Calculated properties

HSE06 hybrid DFT predicts that Sr6N2Te3 (R-3c) has a calculated least direct gap of 2.50 eV, a calculated band gap with spin-orbit coupling of 2.45 eV and a calculated least direct gap with spin-orbit coupling of 2.45 eV.
r2SCAN meta-GGA predicts that Ti2PdSi2 (C2/m) has a permittivity at 633 nm (ε1) of 1.6 and a permittivity at 633 nm (ε2) of 20.
r2SCAN meta-GGA gives Ru2ZrSn (Fm-3m) a bulk modulus of 209 GPa.
r2SCAN meta-GGA gives SrAu5Si2 (Immm) a density of 11.9 g/cm³.
r2SCAN meta-GGA gives Mn2Co3Ge (P-3m1) a mean Bader charge (Mn) of 0.54 e, a mean Bader charge (Co) of -0.34 e and a mean Bader charge (Ge) of -0.07 e.
r2SCAN meta-GGA predicts that AgInGa (F-43m) has a states at the Fermi level per eV per atom of its element (Ag 4d) of 0.054, a states at the Fermi level per eV per atom of its element (In 5s) of 0.083, a states at the Fermi level per eV per atom of its element (In 5p) of 0.33, a states at the Fermi level per eV per atom of its element (Ga 4s) of 0.076 and a states at the Fermi level per eV per atom of its element (Ga 4p) of 0.38.
r²SCAN+rVV10 predicts that Fr2IF (P4/nmm) has a mean Bader charge (Fr) of 0.86 e, a mean Bader charge (I) of -0.81 e and a mean Bader charge (F) of -0.90 e.
r2SCAN meta-GGA predicts that CsMoO3(IO3) (cesium molybdenyl iodate) (Pna21) has a bulk over shear modulus of 1.79, a longitudinal sound speed of 3.53 km/s, a transverse sound speed of 2.00 km/s, a mean sound speed of 2.22 km/s, a Debye temperature of 256 K and a minimum lattice thermal conductivity of 0.63 W/(m K).